Calculated properties

compound, space group, case, method, remark, result
polar orthorhombic (Pca21) HfO2 with Sn on 6.25% of the cation sites, -, "ε = 0% (biaxial), (111) film, Hf30Sn2O64 SQS supercell, uniform P reversal, spacer and polar layers trading places", HSE06 on r2SCAN+rVV10 geometries, -, calculated band gap (at the transition state) 6.07 eV
single interstitial Pd atom in a-Ru50Zr50, -, "seeded in the largest open-volume sites and relaxed, site-averaged", RPBE on r2SCAN geometries, the same calculation in r2SCAN missed its lab check; a learned potential made the glass; single hops understate the barrier to diffusion, barrier of the easiest single hop 1.04 eV
Mo, Im-3m, "randomly placed Zn atoms on Mo sites, 12.0 per 100 lattice sites", PBEsol, -, density of states at the Fermi level 0.61 states/(eV atom)
amorphous SiO2 surface with 1.4 free OH/nm², -, "etch step (*O)2Si(OH)2 + H2O(g) + H2O(g) → (*O)Si(OH)3 + *OH + H2O(g) (H2O breaking the Si-O back bond, with a second H2O as the proton's relay; once the site has reacted with 1 H2O), Si site with initial Si-O bond lengths of 1.61, 1.62, 1.63 and 1.63 Å, cleavage of the 1.63 Å bond, 1.45 nm² surface cell", rev-vdW-DF2//r2SCAN+rVV10, "not checked against measurements; one patch of a glass that a learned potential made; one site of one small amorphous model; the surface is metastable, as it has a lower form", "co-adsorption energy of both molecules before reaction (negative if bound) -1.17 eV; reaction energy (from the separated reactants to the separated products) -0.15 eV; reaction energy (from the separated reactants to the separated products, at the best site found) -0.46 eV; reaction energy (from the separated reactants to the adsorbed products, before desorption) -0.60 eV"
RhSi, Pnma, interstitial V, r2SCAN, -, Bader charge of V 0.92 e; magnetic moment of V 0.98 μB; relaxation volume 19.7 Å³; shortest V-Si distance 2.27 Å; shortest V-Rh distance 2.42 Å
adsorbate-free Si(111)-2×2 surface with adatoms, -, "band of the antisymmetric Si-H stretch of SiH3 bonded to Si (2 modes per cell) at the reacting site after the step SiH4(g) → SiH3* + H* (at an adatom and the nearest rest atom (bare Si and bare Si)), 1.5 nm² supercell", r2SCAN+rVV10, not checked against measurements; the product may have lower forms, "infrared intensity (per cell, field normal to the surface) 0.1 km/mol"
bixbyite diindium trioxide, Ia-3, "Be replacing In (Be_In), charge -1, C1 symmetry, local vibrational mode: the 3rd highest of 3 found about its light atoms, mostly of atoms other than the defect's Be, in a phonon gap", PBEsol at r2SCAN's lattice, "its lab check passed, but had no case like this", harmonic wavenumber 266 cm-1
"amorphous mixed oxide of indium, gallium and zinc in the atomic proportions 1:2:1", -, "O atom (neighbours Ga at 1.86 Å (which has 4 O), Zn at 1.96 Å (4 O), Ga at 2.02 Å (5 O), In at 2.46 Å (5 O); 2.75 Å from the defect) at an O vacancy holding one H (charge -1; as H on metal; the missing O was bonded to 1 In and 2 Ga; nearest metals Ga at 1.9 Å, In at 2.0 Å, Ga at 2.5 Å, Zn at 2.7 Å and In at 3.1 Å)", LAK on r2SCAN geometries, "such values missed their lab check; a learned potential made the glass; metals trap two of the electrons, and in HSE06 such forms are almost never as stable as charge +1; includes a lasting rearrangement of the glass", quadrupole coupling C_Q of ¹⁷O 2.42 MHz; field-gradient asymmetry η 0.63
gas-phase reaction MoH2Cp2 + SiF(OSiH3)3 → MoH2CpF + Si(OSiH3)3(cyclo[CHCHCHCHCH]), -, second reactant: a molecular model of a fluoride; surface modeled: silica, ωB97X-D3(BJ), -, reaction entropy at 298 K and 1 bar 25.0 J/(mol K); zero-point contribution to the reaction enthalpy -6.0 kJ/mol
H-atom loss on electron ionization of gaseous AsH2(NiPr2) (products: AsH(NiPr2)⁺ + H + 2 e⁻), -, -, CCSD(T)//ωB97X-D3(BJ), not checked against measurements, thermochemical threshold energy at 0 K 9.14 eV
amorphous In-Ga-Zn oxide (In:Ga:Zn = 2:1:1), -, "In atom (bonded to 6 O; 3.76 Å from the defect) at interstitial H (charge -1; as a hydroxyl; nearest metals In at 2.4 Å, Ga at 2.5 Å, In at 2.8 Å, In at 2.8 Å and In at 3.2 Å)", r2SCAN, "not checked against measurements; a learned potential made the glass; it may ionize in a larger cell; metals trap two of the electrons, and in HSE06 such forms are almost never as stable as charge +1; includes a lasting rearrangement of the glass; without the cell's charged background, about 0.2 eV higher per unit of positive charge; with the core hole its sign may differ", initial-state In 1s binding-energy shift (relative to its element's mean in the defect-free film) 0.06 eV; initial-state In 1s binding-energy shift (relative to the same atom without the defect) 0.01 eV
"loss of one H atom from adsorbed Pt(CH2CHCH2)2 to the Pt(111) surface, leaving Pt(CH2CHCH2)(CH2CCH2)* and H*", -, -, harmonic transition-state theory on r2SCAN+rVV10//rev-vdW-DF2, the same calculation in rev-vdW-DF2 missed its lab check on barriers, "log10 of the forward rate constant in s⁻¹ (200 °C) 7.4; log10 of the forward rate constant in s⁻¹ (300 °C) 8.5; log10 of the forward rate constant in s⁻¹ (400 °C) 9.3; log10 of the backward rate constant in s⁻¹ (300 °C, per site at unit coverages) 5.9; log10 of the reaction probability per collision from the gas (300 °C) 0.0"